Relaxed structures from a DFT study of In on Al's site at the Al core of the 90° Shockley partial in AlAs (F-43m)

They can include metastable forms and reference structures, such as a clean host or a free molecule. Learned potentials proposed many of the starting structures, and made any amorphous part.

The defect in the dipole's cell (Al287As288In), relaxed in r2SCAN:
576
Lattice="19.6482 -19.728 0.0167 22.0094 19.728 -0.0284 0 0 16.0645" pbc="T T T"
As 20.433 -16.858 0.015
As 15.681 -13.565 0.023
As 22.629 -13.567 0.01
Al 18 -12.739 0.018
As 10.993 -10.281 0.025
As 17.976 -10.272 0.015
As 24.884 -10.271 0.005
Al 20.297 -9.451 0.01
Al 13.321 -9.431 0.014
As 20.336 -6.988 0.011
As 27.185 -7.043 0.001
Al 29.488 -6.268 0.017
Al 8.599 -6.173 0.013
Al 15.713 -6.154 0.012
Al 22.657 -6.159 0.005
As 29.514 -3.851 0.005
As 15.844 -3.692 0.014
As 22.789 -3.698 0.001
As 36.224 -3.724 0.048
Al 18.211 -2.869 0.012
As 3.408 -0.439 0.014
As 18.561 -0.423 0.027
As 38.187 -0.418 0.002
Al 1.075 0.412 -0.001
Al 20.897 0.421 -0.002
As 35.468 2.829 0.025
As 21.202 2.873 0.001
As 14.422 3.034 -0.007
Al 23.544 3.7 -0.006
Al 37.78 3.692 0.005
Al 16.714 3.778 0.001
As 30.668 6.081 0.026
As 16.763 6.215 0.007
As 23.643 6.162 -0.002
Al 32.999 6.948 0.013
Al 19.063 7.017 -0.001
Al 25.979 6.963 0
As 26.001 9.431 -0.002
As 19.065 9.466 0.005
Al 28.328 10.246 0.008
Al 14.457 10.256 0.021
Al 21.368 10.284 -0.004
As 21.315 12.741 -0.006
As 28.29 12.715 -0.009
Al 16.69 13.556 0.016
Al 23.621 13.554 -0.013
As 23.501 16.014 -0.022
Al 18.843 16.857 0
Al 31.766 -2.952 0.113
As 31.458 -0.585 0.103
Al 35.805 0.35 0.108
Al 30.673 3.578 0.067
As 14.414 12.695 0.056
Al 14.151 0.622 0.202
In 11.706 0.628 1.2
As 12.224 -3.537 1.898
Al 24.387 0.412 1.928
As 10.979 3.059 1.907
Al 6.499 3.755 1.932
As 16.982 -16.85 2.03
Al 19.282 -16.02 2.025
As 19.176 -13.561 2.022
As 26.078 -13.534 1.997
Al 14.477 -12.77 2.031
Al 21.48 -12.737 2.016
As 14.477 -10.281 2.023
As 21.448 -10.28 2.016
As 28.345 -10.282 2.005
Al 16.811 -9.452 2.024
Al 30.66 -9.505 2.008
Al 9.831 -9.428 2.035
Al 23.752 -9.45 2.014
As 30.643 -7.083 2.007
As 16.853 -6.979 2.03
As 23.777 -6.998 2.012
As 9.841 -6.928 2.02
Al 19.192 -6.162 2.021
Al 26.087 -6.187 2.006
Al 12.179 -6.052 1.976
As 5.006 -3.708 2.02
As 19.327 -3.698 2.027
As 26.175 -3.734 2.001
Al 7.335 -2.897 2.034
Al 21.673 -2.861 2.006
Al 28.482 -2.928 2
Al 14.685 -2.834 2.001
As 28.827 -0.487 2.014
As 6.933 -0.435 1.983
As 22.02 -0.412 1.996
Al 4.549 0.419 1.99
Al 39.332 0.419 1.992
As 4.24 2.871 1.994
As 17.764 2.874 2.017
As 24.709 2.865 1.99
Al 27.092 3.645 1.985
Al 34.219 3.557 2.044
Al 20.079 3.708 2.011
Al 13.261 3.854 1.975
As 27.153 6.125 2
As 34.16 6.07 2.015
As 20.179 6.167 2.009
As 13.315 6.273 2.003
Al 29.504 6.926 2.035
Al 8.727 7.012 1.97
Al 15.625 7.026 2.013
Al 22.495 6.993 2.005
As 29.519 9.423 2.016
As 15.616 9.462 2.023
As 22.519 9.455 2.005
Al 17.912 10.284 2.011
Al 24.838 10.27 2.003
As 17.859 12.732 2.012
As 24.798 12.735 1.999
Al 20.15 13.56 2.003
Al 27.117 13.553 1.999
As 20.032 16.013 1.993
Al 22.316 16.845 1.986
As 22.016 19.302 1.987
Al 32.913 -6.204 2.079
As 32.864 -3.764 2.142
Al 35.103 -2.806 2.058
As 15.214 -0.426 2.127
As 34.58 -0.432 2.056
Al 17.519 0.419 2.068
As 31.81 2.733 2.115
Al 31.242 0.3 2.295
As 11.518 -0.34 3.84
Al 27.681 0.396 3.921
Al 35.908 0.38 3.882
As 20.454 -16.854 4.03
Al 22.743 -16.019 4.022
As 15.692 -13.56 4.032
As 22.636 -13.567 4.023
Al 18.009 -12.737 4.028
Al 24.927 -12.736 4.013
As 10.992 -10.29 4.039
As 17.983 -10.274 4.027
As 24.889 -10.291 4.017
Al 20.301 -9.453 4.023
Al 27.192 -9.487 4.01
Al 13.313 -9.414 4.02
As 27.185 -7.055 4.012
As 20.339 -6.994 4.023
As 13.333 -6.914 4.003
Al 29.502 -6.328 4.012
Al 22.655 -6.162 4.018
Al 8.672 -6.07 4.029
Al 15.694 -6.131 4.035
As 29.494 -3.921 3.987
As 15.794 -3.659 4.047
As 22.778 -3.706 4.015
As 36.273 -3.736 4.022
As 8.691 -3.549 4.022
Al 3.79 -2.894 4.023
Al 18.184 -2.856 4.03
Al 25.1 -2.881 4.004
Al 11.14 -2.784 3.988
As 3.473 -0.431 4.01
As 25.374 -0.428 3.993
As 38.264 -0.417 4.01
Al 1.133 0.42 4.008
Al 20.916 0.424 4.027
Al 7.604 0.639 4
As 28.223 2.822 4.027
As 35.497 2.843 4.034
As 14.303 2.888 3.978
As 21.213 2.876 4.013
As 7.628 3.022 3.996
Al 16.627 3.701 4.012
Al 23.553 3.703 3.996
Al 37.802 3.703 4.007
Al 9.94 3.791 3.955
As 9.87 6.225 3.991
As 16.723 6.158 4.019
As 23.653 6.169 4.007
Al 32.997 6.939 4.019
Al 12.172 7.039 4.01
Al 19.033 6.985 4.014
Al 25.989 6.981 4.001
As 19.053 9.441 4.014
As 12.154 9.465 4.016
As 26.021 9.458 4.007
Al 14.464 10.256 4.028
Al 21.358 10.271 4.013
Al 28.353 10.288 4.014
As 14.433 12.691 4.043
As 21.312 12.731 4.01
As 28.348 12.78 4.005
Al 16.712 13.547 4.021
Al 23.617 13.55 4.007
As 23.499 16.011 3.998
Al 18.885 16.856 4.006
As 18.566 -0.412 4.092
Al 13.972 0.432 4.059
Al 30.653 3.569 4.104
As 30.66 6.072 4.065
Al 31.716 -3.035 4.19
As 31.249 -0.624 4.712
As 28.933 -0.615 5.759
As 34.905 -0.457 5.938
As 16.983 -16.845 6.048
Al 19.29 -16.02 6.041
As 19.177 -13.56 6.038
As 26.08 -13.521 6.031
Al 14.515 -12.73 6.036
Al 21.482 -12.738 6.033
As 14.492 -10.255 6.025
As 21.449 -10.28 6.032
As 28.346 -10.264 6.022
Al 23.754 -9.451 6.022
Al 30.657 -9.483 6.043
Al 9.829 -9.43 6.044
Al 16.824 -9.444 6.033
As 30.648 -7.055 6.042
As 16.865 -6.979 6.029
As 23.779 -7 6.025
As 9.837 -6.931 6.042
Al 19.2 -6.162 6.03
Al 26.091 -6.203 6.02
Al 12.185 -6.094 6.036
As 26.171 -3.755 6.015
As 5.016 -3.704 6.027
As 19.332 -3.704 6.026
As 12.243 -3.597 6.043
Al 28.49 -3.026 5.982
Al 7.344 -2.886 6.013
Al 21.672 -2.865 6.022
Al 35.147 -2.919 6.028
As 6.927 -0.419 6.041
As 22.012 -0.417 6.031
Al 4.554 0.428 6.018
Al 24.331 0.44 6.004
Al 39.377 0.431 5.999
Al 11.018 0.637 5.956
As 4.244 2.878 6.016
As 17.744 2.876 6.023
As 24.683 2.887 6.015
As 11.015 3.027 6.02
Al 20.071 3.703 6.015
Al 27.047 3.698 6
Al 34.306 3.68 6.044
Al 6.498 3.77 6.049
Al 13.337 3.799 6.017
As 13.308 6.228 6.014
As 20.177 6.165 6.021
As 27.136 6.163 6.021
As 34.204 6.152 6.03
Al 8.726 7.029 6
Al 15.618 7.012 6.028
Al 22.495 6.99 6.014
Al 29.487 6.958 6.043
As 29.512 9.444 6.029
As 15.612 9.452 6.034
As 22.521 9.453 6.02
Al 17.915 10.266 6.023
Al 24.841 10.268 6.016
As 17.872 12.711 6.017
As 24.803 12.736 6.014
Al 20.16 13.556 6.021
Al 27.123 13.554 6.011
As 20.05 16.013 6.013
Al 22.335 16.85 6.013
As 22.07 19.312 6.005
Al 32.951 -6.273 6.083
As 32.922 -3.842 6.136
Al 14.657 -2.801 6.072
Al 17.366 0.433 6.071
As 31.971 2.814 6.138
As 14.951 -0.339 6.169
Al 32.659 0.429 6.406
As 10.188 -0.475 7.909
As 25.546 -0.414 7.938
Al 27.939 0.414 7.86
Al 35.974 0.387 7.935
As 20.457 -16.853 8.047
Al 22.743 -16.017 8.048
As 15.686 -13.557 8.05
As 22.643 -13.559 8.038
Al 18.007 -12.735 8.047
Al 24.925 -12.692 8.031
As 17.98 -10.269 8.044
As 24.903 -10.248 8.03
Al 13.325 -9.444 8.04
Al 20.301 -9.448 8.04
Al 27.212 -9.442 8.029
As 13.367 -6.966 8.021
As 20.34 -6.986 8.04
As 27.232 -6.995 8.031
Al 15.715 -6.154 8.037
Al 22.661 -6.157 8.033
Al 29.546 -6.208 8.044
As 36.282 -3.784 8.028
As 15.846 -3.69 8.033
As 22.791 -3.695 8.028
As 29.612 -3.75 8.03
Al 10.864 -2.878 7.985
Al 18.21 -2.867 8.036
Al 25.119 -2.859 8.01
As 18.562 -0.421 8.024
As 38.291 -0.431 8.008
Al 1.165 0.423 8.045
Al 20.89 0.43 8.017
As 7.647 2.92 8.03
As 21.199 2.881 8.027
As 28.252 2.856 7.983
As 14.431 3.034 8.043
Al 23.537 3.713 8.021
Al 37.808 3.705 8.032
Al 9.897 3.823 8.049
Al 16.718 3.782 8.042
As 9.866 6.247 8.008
As 16.765 6.22 8.039
As 23.64 6.173 8.03
Al 12.178 7.016 8.03
Al 19.066 7.021 8.034
Al 25.975 6.979 8.032
Al 32.996 6.956 8.036
As 12.163 9.442 8.023
As 26.001 9.447 8.032
As 19.069 9.47 8.037
Al 21.374 10.287 8.032
Al 28.33 10.26 8.038
As 21.327 12.745 8.032
As 28.297 12.733 8.029
Al 16.724 13.502 8.029
Al 23.635 13.562 8.028
As 23.525 16.024 8.022
Al 18.889 16.833 8.023
As 10.991 -10.277 8.058
Al 8.609 -6.159 8.054
As 8.522 -3.691 8.056
Al 3.824 -2.88 8.053
As 3.526 -0.418 8.063
Al 7.929 0.476 8.095
As 35.491 2.829 8.054
Al 30.656 3.62 8.086
As 30.658 6.108 8.052
Al 14.468 10.238 8.052
As 14.435 12.674 8.081
Al 31.935 -3.019 8.204
Al 13.994 0.639 8.284
As 32.5 -0.614 8.695
Al 11.693 0.625 9.489
As 34.762 -0.609 9.824
As 12.274 -3.606 9.928
As 28.818 -0.472 9.914
As 26.068 -13.508 10.027
Al 21.484 -12.732 10.046
As 21.452 -10.275 10.045
As 28.338 -10.261 10.036
Al 30.656 -9.509 10.044
Al 23.757 -9.443 10.042
As 30.642 -7.085 10.04
As 23.787 -6.988 10.039
Al 19.193 -6.16 10.049
Al 26.097 -6.173 10.033
Al 12.195 -6.095 10.004
As 26.193 -3.716 10.02
Al 21.673 -2.858 10.033
Al 28.507 -2.929 10.025
Al 14.712 -2.822 10.028
As 22.021 -0.408 10.013
Al 24.383 0.425 9.962
Al 39.338 0.43 10.024
As 4.231 2.872 10.036
As 10.996 2.944 10.008
As 17.784 2.881 10.048
As 24.703 2.876 10.017
Al 20.091 3.717 10.046
Al 27.08 3.665 10.022
Al 6.476 3.783 10.016
Al 13.262 3.824 10.028
As 27.149 6.14 10.033
As 34.154 6.075 10.038
As 13.311 6.249 10.049
As 20.185 6.176 10.045
Al 8.714 7.037 10.013
Al 22.5 7 10.043
As 29.517 9.439 10.047
As 22.524 9.462 10.044
Al 17.914 10.272 10.049
Al 24.844 10.28 10.043
As 24.81 12.747 10.041
Al 20.155 13.554 10.042
Al 27.13 13.574 10.043
As 20.038 16.01 10.037
Al 22.323 16.847 10.026
As 22.022 19.306 10.002
As 16.991 -16.843 10.06
Al 19.295 -16.015 10.056
As 19.179 -13.557 10.051
Al 14.479 -12.772 10.06
As 14.478 -10.286 10.054
Al 16.812 -9.453 10.054
Al 9.83 -9.42 10.069
As 16.855 -6.98 10.056
As 9.842 -6.921 10.06
Al 32.938 -6.306 10.131
As 5.034 -3.684 10.069
As 19.328 -3.696 10.051
Al 35.149 -3.038 10.053
Al 7.353 -2.812 10.095
As 15.27 -0.418 10.094
Al 4.636 0.429 10.087
Al 17.552 0.422 10.067
As 31.768 2.782 10.138
Al 34.202 3.571 10.052
Al 29.495 6.949 10.066
Al 15.622 7.01 10.051
As 15.618 9.447 10.059
As 17.864 12.722 10.054
As 32.896 -3.883 10.238
As 7.008 -0.354 10.179
Al 31.069 0.401 10.38
As 11.848 -0.411 11.746
Al 27.725 0.387 11.916
As 24.882 -10.283 12.05
Al 27.182 -9.474 12.042
As 27.179 -7.042 12.043
As 13.343 -6.927 12.04
Al 29.498 -6.325 12.045
Al 22.656 -6.16 12.047
As 29.492 -3.914 12.016
As 22.779 -3.702 12.04
Al 25.103 -2.876 12.029
Al 11.199 -2.78 11.982
As 3.417 -0.431 12.026
As 25.4 -0.423 12.008
As 38.125 -0.421 11.969
Al 1.095 0.418 12.041
Al 35.734 0.405 11.99
As 28.225 2.822 12.047
As 14.347 2.876 12.012
As 21.225 2.878 12.046
As 35.458 2.854 12.046
As 7.571 3.026 12.028
Al 16.648 3.706 12.048
Al 23.562 3.702 12.038
Al 37.793 3.691 12.032
Al 9.869 3.806 12.021
As 9.866 6.242 12.005
As 23.66 6.169 12.043
Al 12.165 7.033 12.05
Al 25.996 6.981 12.046
As 12.154 9.459 12.048
As 26.029 9.459 12.045
As 28.363 12.792 12.042
Al 23.613 13.551 12.045
As 23.489 16.01 12.039
Al 18.863 16.853 12.036
As 20.44 -16.853 12.066
Al 22.73 -16.017 12.06
As 15.68 -13.569 12.065
As 22.628 -13.564 12.055
Al 18.002 -12.743 12.059
Al 24.919 -12.728 12.05
As 10.995 -10.287 12.069
As 17.979 -10.278 12.058
Al 20.299 -9.455 12.054
Al 13.319 -9.42 12.056
As 20.338 -6.993 12.053
Al 15.7 -6.133 12.064
Al 8.682 -6.028 12.07
As 36.26 -3.754 12.102
As 15.808 -3.661 12.074
As 8.716 -3.5 12.07
Al 3.778 -2.884 12.061
Al 18.195 -2.854 12.06
As 18.592 -0.411 12.104
Al 14.128 0.41 12.081
Al 20.938 0.424 12.058
Al 30.637 3.62 12.145
As 30.652 6.106 12.092
As 16.732 6.161 12.057
Al 32.996 6.945 12.054
Al 19.037 6.991 12.053
As 19.051 9.447 12.058
Al 14.468 10.226 12.074
Al 21.357 10.274 12.052
Al 28.359 10.299 12.053
As 14.44 12.653 12.11
As 21.307 12.732 12.053
Al 16.71 13.523 12.07
Al 31.714 -3.029 12.224
Al 8.041 0.626 12.25
As 31.213 -0.616 12.62
Al 10.358 0.615 13.356
As 28.903 -0.631 13.787
As 28.333 -10.261 14.047
As 26.147 -3.759 14.043
Al 28.468 -3.045 14.027
Al 7.311 -2.82 14.05
As 34.822 -0.454 14.049
As 6.716 -0.417 14.045
Al 39.24 0.411 14.025
As 10.993 2.928 13.991
Al 13.277 3.741 14.018
Al 6.474 3.769 14.048
As 13.3 6.187 14.041
Al 8.708 7.036 14.009
As 24.798 12.727 14.046
Al 27.115 13.551 14.041
Al 22.301 16.853 14.041
As 21.965 19.311 14.012
As 16.953 -16.854 14.077
Al 19.265 -16.029 14.071
As 19.163 -13.567 14.071
As 26.063 -13.518 14.068
Al 14.515 -12.728 14.077
Al 21.471 -12.744 14.065
As 14.493 -10.252 14.066
As 21.44 -10.285 14.065
Al 23.745 -9.457 14.058
Al 30.647 -9.489 14.068
Al 9.832 -9.429 14.076
Al 16.825 -9.442 14.067
As 30.628 -7.065 14.074
As 16.865 -6.976 14.064
As 23.765 -7.006 14.057
As 9.842 -6.93 14.07
Al 32.925 -6.268 14.121
Al 19.201 -6.16 14.063
Al 26.076 -6.208 14.055
Al 12.189 -6.085 14.064
As 5.005 -3.716 14.053
As 19.335 -3.7 14.062
As 12.256 -3.593 14.067
Al 21.679 -2.864 14.057
Al 35.085 -2.912 14.098
Al 14.672 -2.818 14.103
As 22.032 -0.417 14.068
Al 4.451 0.419 14.053
Al 17.429 0.425 14.103
Al 24.371 0.422 14.055
As 31.957 2.842 14.133
As 4.213 2.877 14.052
As 17.763 2.873 14.058
As 24.695 2.874 14.053
Al 20.083 3.701 14.051
Al 27.065 3.667 14.054
Al 34.28 3.687 14.09
As 27.146 6.141 14.058
As 20.182 6.163 14.055
As 34.206 6.158 14.062
Al 15.604 6.993 14.064
Al 22.499 6.986 14.05
Al 29.49 6.955 14.093
As 15.608 9.435 14.083
As 22.521 9.448 14.053
As 29.515 9.442 14.065
Al 17.903 10.27 14.067
Al 24.84 10.262 14.051
As 17.853 12.721 14.08
Al 20.141 13.564 14.057
As 20.015 16.024 14.054
As 32.869 -3.845 14.183
As 15.055 -0.373 14.193
Al 32.548 0.432 14.35
As 10.109 -0.509 15.565
Al 28.051 0.345 15.947
Al 10.818 -2.836 15.961
As 25.583 -0.423 15.996
Al 7.9 0.425 15.973
As 28.277 2.813 16.029
As 7.638 2.887 16.019
Al 9.874 3.823 15.963
As 9.854 6.249 16.008
Al 12.169 7.011 16.04
As 12.158 9.441 16.049
Al 22.722 -16.022 16.07
Al 24.915 -12.711 16.066
Al 27.191 -9.479 16.064
As 13.358 -6.946 16.064
As 8.502 -3.715 16.064
Al 3.796 -2.89 16.061
Al 25.117 -2.854 16.054
